Calculated properties

| compound | space group | system | theory | remark | result |
|---|---|---|---|---|---|
| TiSnO3 | - | neutral Ti vacancy defect (VTi) in a sheet, 30-atom cell | PBEsol | - | cell spin magnetic moment 0.000 μ_B; largest atomic spin magnetic moment 0.135 μ_B |
| CrO2 | #62 | S-for-O substitution (SO) (site 2 of 2), 6.25% S | M06-SX | - | cell spin magnetic moment 16 μ_B; largest atomic spin magnetic moment 2.658 μ_B |
| Zn2CdMg3S6 | #8 | neutral Mg vacancy defect (VMg) (site 2 of 3), 36-atom cell | r²SCAN | - | cell spin magnetic moment 2 μ_B; largest atomic spin magnetic moment 0.293 μ_B |
| CdK2AsH | #11 | Ga-for-Cd substitution (GaCd), 1 in 8 | LDA | doubtful | cell spin magnetic moment 0.000 μ_B; largest atomic spin magnetic moment 0.000 μ_B |
| MoLa3O6 | #148 | neutral Cu in an interstitial position (Cu_{i}), 40-atom cell | PBEsol | not the ground state; doubtful: two programs disagree under PBEsol | cell spin magnetic moment 9 μ_B |
| NiTl2OsO6 | Fm-3m | neutral Ni vacancy, 40-atom cell | SOGGA | not the ground state; doubtful: the moment doesn't fit the electron count, so bands are partly filled on this k-mesh | cell spin magnetic moment 5.322 μ_B; largest atomic spin magnetic moment 1.520 μ_B |
| PbRb2Te2 | #72 | neutral Pb vacancy defect (VPb), 30-atom cell | SCAN+rVV10 | - | cell spin magnetic moment 1.999 μ_B; largest atomic spin magnetic moment 0.121 μ_B |
| NaPS3 | #11 | As-for-S substitution (AsS) (site 3 of 5), 1 in 24 | rMS-RPBEl | - | cell spin magnetic moment 1 μ_B; largest atomic spin magnetic moment 0.377 μ_B |